[r2SCAN+rVV10] clean ruthenium (0001) surface, reaction RuCpEt(CO)2 → Ru(C5H5)Et(CO)* + CO* (RuCpEt(CO)2 = dicarbonyl(cyclopentadienyl)(ethyl)ruthenium), 1.01 nm² cell (remark: not checked against measurements): adsorbed-product state energy with respect to the isolated reactants (with annealing of the surface) = -3.89 eV
[RPBE//rev-vdW-DF2] the reaction HCOOH* → COOH* + H* on Mo(110) precovered with 6.2 O per nm², 1.12 nm² cell (remark: not checked against measurements; the layer rearranges into a higher form than its reference, and a lower one may exist): reaction energy at infinite separation of the adsorbed species = -0.59 eV